DFT results

Formula; Space group; Method; States at the Fermi level [per eV per atom]
VPt4; I4/m; r2SCAN; 1.11
TaNb2Mn; P4/mmm, #123; r2SCAN; 1.06